DFT results

C20H16N2O (space group P-1) by r2SCAN+rVV10 => n(C 2p) per atom summed over filled states 2.8, centre of gravity of the occupied C 2p states with respect to the top of the valence band -4.74 eV, n(H 1s) per atom summed over filled states 0.7, centre of gravity of the occupied H 1s states with respect to the top of the valence band -5.39 eV, n(O 2p) per atom summed over filled states 4.3, centre of gravity of the occupied O 2p states with respect to the top of the valence band -4.96 eV
monoclinic YZnGa3 (space group C2) by r2SCAN => average QTAIM atomic volume of Y 17.1 Å³, average QTAIM atomic volume of Zn 16.6 Å³, average QTAIM atomic volume of Ga 19.5 Å³
orthorhombic Ca2Rh3Ir2B4 (space group Fmmm), iridium-193 Mössbauer spectra by r2SCAN => δ(Ir) relative to metallic Ir -0.16 mm/s
orthorhombic CaY2Ag3In3 (space group Amm2) by r2SCAN => shear modulus μ 24.9 GPa, modulus of elasticity in tension 66.5 GPa, transverse contraction ratio 0.33, density 6.99 g/cm3, bulk modulus B 64.7 GPa, universal elastic anisotropy index 6.5
cubic MnCoCuZn (space group F-43m) by r2SCAN => average QTAIM atomic volume of Mn 11.3 Å³, average QTAIM atomic volume of Co 12.9 Å³, average QTAIM atomic volume of Cu 13.0 Å³, average QTAIM atomic volume of Zn 12.0 Å³
orthorhombic BaPt5Ge3 (space group Cmcm) by r2SCAN => spectral reflectance R(λ) at 450 nm 46 %, spectral reflectance R(λ) at 550 nm 50 %, spectral reflectance R(λ) at 633 nm 52 %, spectral reflectance R(λ) at 650 nm 53 %
rhombohedral Sc2Zn15In2 (space group R-3m) by r2SCAN => n(Sc 3d) per atom summed over filled states 2.3, barycentre of the filled part of the Sc 3d band referenced to the Fermi energy -1.77 eV, n(Zn 3d) per atom summed over filled states 10, barycentre of the filled part of the Zn 3d band referenced to the Fermi energy -8.05 eV, n(In 5s) per atom summed over filled states 1.4, barycentre of the filled part of the In 5s band referenced to the Fermi energy -6.59 eV
monoclinic NiSiSe3 (space group C2/m) by r2SCAN+rVV10 => EFG Vzz (Ni) -13.2 ×10²¹ V/m², electric field gradient asymmetry η at the nickel nucleus 0.02, magnitude of e²qQ/h at the Ni site 51.7 MHz, highest zero-field quadrupole resonance frequency of the Ni nuclei 25.8 MHz, EFG Vzz (Si) -0.76 ×10²¹ V/m², electric field gradient asymmetry η at the silicon nucleus 0.16
Ag3O4 (space group P21/c) by r2SCAN => Re εr at 633 nm wavelength 12, ε″(633 nm) 11
monoclinic Nb2PtS6 (space group C2/m) by r2SCAN+rVV10 => average QTAIM atomic volume of Pt 18.9 Å³, average QTAIM atomic volume of Nb 11.6 Å³, average QTAIM atomic volume of S 22.2 Å³
triclinic La2Sb2O7 (space group P1) by HSE06 => calculated energy band gap 3.03 eV
NbVMoRu (space group F-43m) by r2SCAN => volume 15.0 Å³ per atom
InAlI4 (space group P21/m) by r2SCAN+rVV10 => ΔE_hull 0.0 meV/atom, cohesive energy of the solid 2.73 eV/atom, density 4.38 g/cm3, formation energy E_f calculated with spin–orbit coupling (SOC) -0.678 eV/atom
monoclinic Rb2CoBr2F2 (space group C2/m) by r2SCAN+U+rVV10 shifted to the HSE06 gap => real part of the refractive index at 589 nm with the electric field 17° off the a axis 1.64, refractive index at 14° from [001] at a wavelength of 589 nm 1.70, nb(589 nm) 1.72
monoclinic Tl2MnBr2Cl2 (space group C2/m) by r2SCAN+U+rVV10 shifted to the HSE06 gap => refractive index in the long-wavelength limit 2.05, electronic part of the relative permittivity (εel) 4.22, optical constant n at 589 nm 2.12, birefringence in the long-wavelength limit 0.063, 589 nm birefringence 0.073, constringence 21
orthorhombic Sr2ZnAs2 (space group Cmc2_1) by r2SCAN+rVV10 => effective mass of electrons 0.17 m_e
CaMgCuAl (space group C2/m) by r2SCAN => spectral width of the hyperbolic regime 0.00 eV, average imaginary part of the interband relative permittivity (800–2500 nm) 43
tetragonal Hf2PdGa (space group P4/mmm) by r2SCAN => Im ε_inter at ħω = 0.5 eV 61, Im ε_inter at ħω = 0.75 eV 53, Im ε_inter at ħω = 1 eV 29, Im ε_inter at ħω = 1.25 eV 20, Im ε_inter at ħω = 1.5 eV 29, Im ε_inter at ħω = 2 eV 18
trigonal BaGaSb (space group P3m1) by r2SCAN+rVV10 => volume 31.8 Å³ per atom
tetragonal CoIrSi (space group P4/nmm) by HSE06 => calculated energy band gap 0.00 eV
tetragonal Ba2CrHfO6 (space group I4/mmm) by r2SCAN+U => volume 13.2 Å³ per atom
monoclinic CaV5O7 (space group P2_1/c) by HSE06 => maximum absolute site-projected moment within V spheres 2.12 Bohr magnetons
triclinic La4Ni3FeO12 (space group P-1) by r2SCAN+U => PDOS(EF) of lanthanum 5d orbitals per eV per atom of La 0.006, PDOS(EF) of lanthanum 4f orbitals per eV per atom of La 0.005, PDOS(EF) of nickel 3d orbitals per eV per atom of Ni 0.18, PDOS(EF) of iron 3d orbitals per eV per atom of Fe 0.15, PDOS(EF) of oxygen 2p orbitals per eV per atom of O 0.14
orthorhombic Sc6RuCu5 (space group Cmmm) by r2SCAN => DOS(EF) 0.71 per eV per atom
monoclinic SrBiO3 by r2SCAN => shear modulus μ 55.6 GPa, modulus of elasticity in tension 145 GPa, transverse contraction ratio 0.30, density 7.39 g/cm3, bulk modulus B 121 GPa, universal elastic anisotropy index 0.20
BaAgN (space group C2/m) by r2SCAN+rVV10 => first-neighbor distance r(N–N) 1.25 Å, first-neighbor distance r(Ag–Ag) 2.65 Å, shortest Ba–N distance 2.67 Å
monoclinic KSnVSe4 (space group Pm) by HSE06 => calculated energy band gap 1.19 eV
trigonal Ni3Si2O5(OH)4 (space group P31m) by r2SCAN+U+rVV10 => mh* (ab plane) 1.9 m_e
hcp Ti by r2SCAN => Im ε_inter at ħω = 0.5 eV 31, Im ε_inter at ħω = 0.75 eV 54, Im ε_inter at ħω = 1 eV 36, Im ε_inter at ħω = 1.25 eV 31, Im ε_inter at ħω = 1.5 eV 31, Im ε_inter at ħω = 2 eV 31
Rb2NbSe2S (space group C2/m) by r2SCAN+rVV10 => density of states effective mass for electrons 1.7 m_e, effective density of states for electrons at T = 300 K 5.7e+19 per cm³, spacing of the two lowest CBs 0.43 eV, hole eff. mass 2.8 m_e, hole DOS effective mass 6.1 m_e, NV (300 K) 3.8e+20 per cm³
TaCrPt14 (space group P4/mmm) by r2SCAN => average net Bader charge per Ta atom 1.89 e, average net Bader charge per Cr atom 1.22 e, average net Bader charge per Pt atom -0.22 e
cubic MnAgAuAl (space group F-43m) by r2SCAN => n(Mn 3d) per atom summed over filled states 5.5, barycentre of the filled part of the Mn 3d band referenced to the Fermi energy -3.40 eV, n(Ag 4d) per atom summed over filled states 9.8, barycentre of the filled part of the Ag 4d band referenced to the Fermi energy -5.74 eV, n(Au 5d) per atom summed over filled states 9.6, barycentre of the filled part of the Au 5d band referenced to the Fermi energy -5.59 eV